Crystal  Case  Method  Remark  Net s spin on the atom (in its PAW sphere) [electrons]  Net p spin on the atom (in its PAW sphere) [electrons]
amorphous InGaZnO4 (cooled at 3 K/ps)  O atom (neighbours Ga at 1.84 Å (which has 4 O), Zn at 1.94 Å (4 O), In at 2.09 Å (5 O); 2.54 Å from the defect) at interstitial H (charge 0; as H on metal; nearest metals Zn at 1.8 Å, Ga at 2.7 Å, Zn at 2.8 Å, Ga at 3.1 Å and Ga at 3.2 Å)  r2SCAN meta-GGA  a learned potential made the glass; this form is never the stable one in HSE06  0.005  0.044